Simulation summary

InGa2Al3As6 (P3m1, #156) by GFN1-xTB (tight binding) → mean atomic volume 22.9 Å³/atom
Ga3AlN4 (R3m), -1.6% uniaxial strain along [11-20] by r2SCAN+rVV10 → mean atomic volume 11.0 Å³/atom